DFT results

Ti2O3 (C2/m)
functional: r2SCAN+rVV10, from the optical spectrum
free-carrier plasma energy: 3.28 eV

PdTe₃Se₂ (P-3m1)
functional: r2SCAN+rVV10, from the optical spectrum
free-carrier plasma energy: 1.64 eV